| Crystal | Space group | Case | Theory | Remark | Result |
|---|---|---|---|---|---|
| Pd2Ni2GeSi | P4mm | - | DFT (r2SCAN) | - | atomic volume 13.0 Å³/atom |
| VTiSiGe3 | C2 | - | DFT (PBEsol) | - | isotropic aggregate V_P 6.552 km s⁻¹; transverse acoustic velocity v_T in polycrystalline form 3.993 km s⁻¹; elastic-constant Debye temperature T_D 539.8 K |
| Cd2Ge2PAs3 | C2 | - | hybrid DFT (HSE06) | - | atomic volume 24.6 Å³/atom |
| CdHg3Se2Te2 | Cmm2 | - | GAM | - | min. optical phonon freq. at Γ (imag. as negative) 10.11 1/cm |
| La4BiSbO4 | Cmmm | - | DFT (r2SCAN) | - | density 6.761 g/cm³; mean nearest-neighbour distance 2.634 angstrom; unit-cell parameter a 5.749 angstrom; b-axis length 14.12 angstrom; lattice parameter c 5.749 angstrom; average bond length from Bi to its 20 closest atoms 3.918 angstrom |
| Cr2MoCo | Fm-3m | - | MACE-MPA-0 (machine-learned potential) | - | elastic-constant Debye temperature T_D 472.7 K |
| NbZnCu4 | F-43m | - | r2SCAN+SOC | - | E_form 0.09 eV/atom |
| Cd5Mg3Se4Te4 | R3m | - | MACE-MPA-0 (machine-learned potential) | - | min. optical phonon freq. at Γ (imag. as negative) 15.38 1/cm |
| 2H-TaS2 | - | -1.5% uniaxial deformation along [1-100] | HSE06+D3(BJ) | - | D(E) averaged from about 0.2 eV below to about 0.2 eV above E_F 0.585 states/eV per atom; energy relative to the unstrained structure 2.555 meV per atom; uniaxial stress (tension positive) -3.039 GPa |
| Mg2Zn4SeTe5 | P3m1 | - | DFT (r2SCAN) | without LO-TO splitting | highest Γ-point phonon frequency 299 1/cm |
| Mg3Pd6AgAu2 | C2/m | - | r2SCAN+D3(BJ) | - | E_form -0.52 eV/atom |
| ordered Ga0.25Al0.75N | P-4m2 | (100) plane strained biaxially by +1% | DFT (PBEsol) | without LO-TO splitting | highest Γ-point phonon frequency 800 1/cm |
| ZnB2GeO6 | R-3 | - | SevenNet-0 (machine-learned potential) | - | atomic volume 9.1 Å³/atom |
| BeAg2SnS4 | I-4 | - | DFT (r2SCAN) | without LO-TO splitting | highest Γ-point phonon frequency 504 1/cm |
| GeCl3 | R-3 | on the lattice of SiCl3 | PET-OMAD-S+D3(BJ) (machine-learned potential) | - | min. optical phonon freq. at Γ (imag. as negative) 35.70 1/cm |
| MgCdSeS | Pmm2 | (001) plane strained biaxially by -0.75% | PET-OMAD-S (machine-learned potential) | - | energy relative to the unstrained structure 0.945 meV per atom; direction-averaged in-plane stress σ_ip (positive for tension) -1.016 GPa |
| Cd6SeTe5 | P-4m2 | - | TASK | - | CBM effective mass 0.13 m₀ |
| In4Ga3P3As4 | R3m | +3% uniaxial deformation along [0001] | PBE0 | - | atomic volume 25.3 Å³/atom |
| TaW2Ru | F-43m | - | PET-OMat-S (machine-learned potential) | - | atomic volume 16.1 Å³/atom |
| ordered Hf0.75Ti0.25P | P3m1 | pressure: 7.5 GPa | DFT (r2SCAN) | without LO-TO splitting | highest Γ-point phonon frequency 418 1/cm |
| SiSe2 | I4/mcm | - | r2SCAN+D3(BJ) | - | relative total energy (I-42d phase taken as zero) 26.27 meV per atom |
| Ru2PtAl3 | Cmmm | - | PET-OMAD-S (machine-learned potential) | - | atomic volume 13.4 Å³/atom |
| MoRu | Pmmn | - | vdW-DF2 | - | D(E) averaged from about 0.2 eV below to about 0.2 eV above E_F 1.018 states/eV per atom; Fermi-surface average of v_F 4.157 10⁵ m/s |
| Sr4Sn2TeSe5 | C2/m | - | DFT (r2SCAN) | - | density 4.927 g/cm³; mean nearest-neighbour distance 3.041 angstrom; unit-cell parameter a 23.04 angstrom; b-axis length 4.445 angstrom; lattice parameter c 7.758 angstrom; lattice parameter β (conventional cell) 109.6 degrees |